DFT results

| Formula | Space group | Functional | Result |
|---|---|---|---|
| Cs2GeBr6 | Fm-3m | r²SCAN+rVV10 | theoretical density 4.52 g/cm^3; energy above the lowest-energy combination of other phases -21 meV per atom; atomization energy per atom 2.91 eV atom⁻¹ |
| ThCr2Si2-type LaIr2Si2 | - | PBE | theoretical density 10.82 g/cm^3; energy above the lowest-energy combination of other phases -79 meV per atom; atomization energy per atom 6.64 eV atom⁻¹; DOS(E_F) 0.40 per eV per atom |